DFT results

Q: What does HSE06 give for neutral antisite Te on the S sublattice in ordered GeS0.5Te0.5 (#8) (36-atom cell)?
A: The calculated widest band gap in the vicinity of the Fermi level is 0.823 eV and the calculated E_LUMO − E_HOMO is 0.823 eV.

Task: estimate the HSE06 result for Te-site As (next to 4 Cd) in magnesium cadmium telluride (MgCd2Te3) (#156) (1 in 12) (remark: doubtful).
Answer: calculated widest band gap in the vicinity of the Fermi level 1.579 eV

Task: estimate the PBE0 result for La2MgGeO6 (#25).
Answer: calculated widest band gap in the vicinity of the Fermi level 5.683 eV and calculated E_LUMO − E_HOMO 5.683 eV

Q: What does HSE06 give for TiHf2S3Se3 (#156)?
A: The calculated widest band gap in the vicinity of the Fermi level is 0.354 eV and the calculated E_LUMO − E_HOMO is 0.354 eV.